Simulation summary

formula & space group & system & method & remark & result \\
\hline
gaseous SnMe(SiH3) & - & name: methyl(silyl)tin & ωB97M-V//ωB97X-D3(BJ) & - & ground state multiplicity M 1 \\
aluminum nitride (AlN) & No. 186 & ordered substitutional alloy with P occupying 1/8 of the N sites, WZ structure, P3m1 Al₈N₇P cell, charge state q = 0, (101̄0)[1̄21̄0] shear loading, other σij = 0 & GGA-PBEsol & - & true shear stress at a shear strain of 17.5% 11.5 GPa; true shear stress at a shear strain of 21% 11.2 GPa \\
gas-phase reaction BMe2(OEt) → BMe2(OH) + C2H4 & - & - & PBE0-D3(BJ) & not checked against measurements & enthalpy of activation at 298 K (one step) 262.3 kJ/mol; one-step activation entropy at 298 K and 1 bar 8 J/(mol K) \\
HCO* → CH* + O* on Ru(101̄5) & - & - & rev-vdW-DF2 & not checked against measurements & reaction energy E_rxn, non-interacting separate adsorbates -1.02 eV \\
w-Al₀.₆₇Sc₀.₃₃N:(Mg,O) with Mg substituting 2.08% of cations and O substituting 2.08% of anions & - & fully relaxed, single Al₃₁Sc₁₆MgN₄₇O SQS, single domain & r2SCAN+rVV10 & this method missed its lab check & piezoelectric strain constant d33 26.0 pm/V; piezoelectric strain constant d31 -9.3 pm/V; piezoelectric strain constant d15 -2.3 pm/V; d33,f (clamped film, along c) 13.35 pm/V \\
In-doped layered hexagonal Al₀.₈₃Sc₀.₁₇N (4.17% of cation sites, layers held flat) & - & fully relaxed, single Al₃₈Sc₈In₂N₄₈ SQS & r2SCAN+rVV10 & - & ECN of N 4.5; mean N bond length 1.987 Å \\
intermediate complex in the ligand exchange NbCl₅ + AlH(CH₃)₂ → NbHCl₄ + Al(CH₃)₂Cl in the gas phase & - & in the singlet state, with the new bonds and those yet to be cleaved & PBE0-D3(BJ)//ωB97X-D3(BJ) & not checked against measurements & enthalpy at 298 K with respect to the infinitely separated reactants -140.2 kJ/mol \\
gaseous SnClBr3 & - & name: tribromochlorotin & binary-encounter-Bethe (BEB) theory on Hartree-Fock orbitals with an ωB97M-V threshold & not checked against measurements & maximum of the total ionization cross section σ_ion(E) for electron collisions 17.2 Å²; incident electron energy at maximum ionization cross section 64 eV \\
reaction of the OH⁻ anion with Ga(OH)₂(H₂O)–AsH₂ (model compound for GaAs) that cleaves the Ga–As linkage in water & - & 2 further explicit waters, etchant at 1 mol/L, an alternative to the lowest path found, hydrolysis & PBE0-D3(BJ)/SMD//B3LYP-D4 & this method missed its lab check; the metal has fewer neighbors than in many solids, so may react far more easily than its film; the metal may hold too few waters; ωB97M-V's barriers on metals are below measured ones & overall free-energy barrier ΔG‡ (25 °C, largest climb from the reactants or any earlier minimum) 114.7 kJ/mol \\
Si2H6 adsorbed on Si-terminated C54-TiSi2(111) precovered with 4.4 CH3CH(CH3)O per nm² & - & 1.36 nm² cell & RPBE//rev-vdW-DF2 & the same calculation in rev-vdW-DF2 missed its lab check on clean surfaces; the surface itself rearranges; the layer rearranges into a lower form than its reference; an adsorbed state may be short-lived; the search may have missed a lower arrangement of the layer; it binds differently on the clean surface & ΔΔE_ads vs. clean surface (positive = weaker binding) -0.07 eV \\
CoSi2 & Fm-3m & free-standing 1.23 nm thick (111) film, 12 atomic layers, both faces Si-terminated and cut 0.77 Å above the next Co layer, with 8.2 N atoms/nm² adsorbed in an ordered layer on the top face & PBEsol on rescaled r2SCAN geometries & this method missed its lab check on elements' work functions & work function Φ averaged over both faces 5.34 eV \\
methyl-functionalized amorphous SiO₂ (model of SiOCH) with 2.8 Si-CH₃/nm² and 1.4 OH/nm² & - & reaction C-H* + RuO4 → C-(RuO4·H)* at a full inhibitor layer of bis(dimethylamino)dimethylsilane (bound by SiMe2(NMe2)2 + H* → SiC4H12N* + C2H7N; 0.7 per nm²), 1.45 nm² supercell, gas pressure 10 Pa & transition-state theory on optB88-vdW//r2SCAN+rVV10 & not checked against measurements; one patch of a glass that a learned potential made; the slab may have a lower form; with estimated vibrations & log10 k_fwd (k_fwd in s⁻¹, adsorbed reactant) at 250 °C -0.8 \\